DFT results

r2SCAN meta-GGA run on Sr3Ni2Sn3 (space group No. 12) finished: unscreened Drude plasma energy = 3.04 eV, lowest unscreened intraband plasma energy over electric-field directions = 2.05 eV, lowest bulk plasmon energy = 11.69 eV, localised surface plasmon Q factor (−ε_1/ε_2) for 633 nm light = 0.45, solar absorptance α_s (opaque) = 43 %, T_vis of a 10 nm film = 42 %